## Zr₃Te₂Se (R32)
r²SCAN results
ρ_calc: 7.335 g/cc
average nearest-neighbor distance ⟨dNN⟩: 2.854 Å
lattice parameter a: 6.473 Å
cell parameter along the c axis: 11.38 Å
mean nearest-neighbour (NN) distance of tellurium for a coordination number of 6: 2.890 Å
mean nearest-neighbour (NN) distance of selenium for a coordination number of 6: 2.843 Å